Simulation summary

| formula | symmetry | method | m*_DOS,e (HSE06) [m_0] |
|---|---|---|---|
| cubic magnesium orthosilicate | No. 227 | HSE06 with spin-orbit coupling where it matters, at 300 K | 0.40 |